r²SCAN+U gives F₆K₂MgNi in P4/mmm an E_form of -3.13 eV atom⁻¹.
r²SCAN+rVV10 gives AgAlSnSe4 in I-4 an E_form of -0.58 eV atom⁻¹.
r²SCAN predicts that MoSi₄V in P2 has an E_form of -0.45 eV atom⁻¹.
r²SCAN gives Te₇Y₅ in C2/m an E_form of -1.65 eV atom⁻¹.
r²SCAN+rVV10 gives FePTa in Pnma an E_form of -0.77 eV atom⁻¹.
r²SCAN predicts that titanium orthosilicate in F-43m has an E_form of -3.09 eV atom⁻¹.
r²SCAN+rVV10 predicts that Hg₈RhSe₁₂Zn₃ in P1 has an E_form of -0.33 eV atom⁻¹.
r²SCAN predicts that tetragonal double perovskite GaO₆SbSr₂ has an E_form of -2.46 eV atom⁻¹.